Computed values

[DFT-r2SCAN] diamond (111)–ScB12 interface: interface energy = 1.72 J/m²
[r2SCAN+rVV10] Ni(111) on PbF2(111) (fluorite structure): spacing = 2.04 Å
[DFT-r2SCAN] Si (110)–ScPd2Ga interface: interface energy = 0.37 J/m²
[HSE06+SOC] Hg0.25Cd0.75S0.625Te0.375/Hg0.375Zn0.1875Mg0.4375S heterojunction, pseudomorphic on InP(001): electron barrier from the first layer into the second = 0.353 eV, hole barrier from the first layer into the second = 1.072 eV, theoretical first layer's gap = 0.660 eV, theoretical second layer's gap = 2.085 eV
[r2SCAN+rVV10] Pnma SrRuO3(101) on F-43m BN(100) (remark: this method failed a lab check: work of separation): work of separation = 3.70 J/m²
[HSE06+SOC] Al0.5Ga0.5As0.4375Sb0.5625/InAlAs (In fraction 0.1875) heterojunction, pseudomorphic on InP(001): electron barrier from the first layer into the second = -0.273 eV, hole barrier from the first layer into the second = 0.638 eV, theoretical first layer's gap = 1.388 eV, theoretical second layer's gap = 1.753 eV
[r2SCAN+rVV10 with HSE06 band edges] Pmc21 ScAlN2(010) [wurtzite (10-10)] on Pn-3m Cu2O(110): valence offset (film less substrate) = -0.34 eV, conduction offset (film less substrate) = 1.92 eV
[r2SCAN+rVV10] Be (10-10) deposited on ScBO3 (10-14) (remark: this method failed a lab check: work of separation): work of separation = 1.00 J/m²